DFT results

[DFT-HSE06] IrNSr2 (space group I-42d, tetragonal): computed E_g = 0.00 eV
[r2SCAN+rVV10 shifted to the HSE06 gap] Sn5(BF4)F9 (space group P21/c): direct absorption onset at α = 1 μm⁻¹ = 4.96 eV, computed excess of the optical onset over the energy gap = 0.04 eV, direct absorption onset at α = 10 μm⁻¹ = 5.24 eV, linear absorption coefficient (direct transitions, 589 nm) = 0.00 per μm, theoretical maximum power conversion efficiency of a 0.5 μm thick solar cell from direct absorption = 0.0 %
[r2SCAN+rVV10] C14H12BrNO (space group P-1): electron effective mass at 2° from the a axis = 2.1 m_e, electron effective mass at 3° from [01−1] = 6.7 m_e, effective mass of electrons (22° from the normal to the a–c plane) = 47 m_e
[r2SCAN+rVV10] GaNSr6 (space group C2/m, monoclinic): mean atoms-in-molecules (AIM) basin volume for Sr = 35.9 Å3, mean atoms-in-molecules (AIM) basin volume for Ga = 71.9 Å3, mean atoms-in-molecules (AIM) basin volume for N = 22.7 Å3
[DFT-r2SCAN] Pt4Sc5Si6 (space group Immm, orthorhombic): orbital-resolved DOS at E_F for Sc 3d (eV⁻¹ per Sc atom) = 0.48, orbital-resolved DOS at E_F for Pt 5d (eV⁻¹ per Pt atom) = 0.12, orbital-resolved DOS at E_F for Si 3p (eV⁻¹ per Si atom) = 0.12
[DFT-r2SCAN] Cu3Pr3Sb4 (space group I-43d, cubic): electron band mass = 0.25 m_e
[DFT-r2SCAN] gamma-Co2Zn11: minimum Co–Zn interatomic distance = 2.49 Å, NN Zn–Zn separation = 2.56 Å
[DFT-r2SCAN] C2SbSnTi4 (space group P-6m2, hexagonal): unscreened Drude plasma energy = 4.42 eV, lowest of the three principal unscreened plasma energies = 2.53 eV, lowest plasmon energy = 16.48 eV, solar-weighted absorptance of an optically thick sample = 44 %, luminous transmittance T_lum for a 10 nm thin film = 29 %, spectral extent of optical hyperbolicity = 0.00 eV
[r2SCAN+rVV10] ClErH2 (space group P-3m1, trigonal) (remark: 4f levels left out): computed E_g = 2.02 eV
[DFT-r2SCAN] BNbTa (space group Cmcm, orthorhombic): orbital-resolved DOS at E_F for Ta 5d (eV⁻¹ per Ta atom) = 0.60, orbital-resolved DOS at E_F for Nb 4d (eV⁻¹ per Nb atom) = 0.61, orbital-resolved DOS at E_F for B 2p (eV⁻¹ per B atom) = 0.11
[DFT-HSE06] C5H11Cl3GaN (space group P-1, triclinic): computed smallest direct band-gap energy E_g,dir = 6.85 eV, computed band gap in the presence of spin-orbit coupling = 6.67 eV
[DFT-r2SCAN] Zr2MnFe (space group P4/mmm): d(log moment)/d(log volume) = 1.30, bulk modulus under hydrostatic loading = 90.7 GPa